- hydroxylated (001) surface of monoclinic HfO2 with 7.6 bridging OH groups per nm², Hf atom (in C6H17HfN2O; bonded to 2 N and O, and to 3 O of the surface) of the adsorbed product of the step O-Hf(NEtMe)3* + H2O → O-Hf(NEtMe)2(OH)* + HNEtMe (earlier: Hf(NEtMe)4 binds at O-H and loses NEtMe as HNEtMe), areal coverage of 0.95 per square nanometer: HSE06 ΔSCF on r2SCAN+rVV10 geometries (remark: its lab check passed, but had no case like this; the product may have lower forms; less sure for a transition metal in a compound) core-level Hf 4f7/2 binding-energy shift (relative to the substrate's own line) -0.56 eV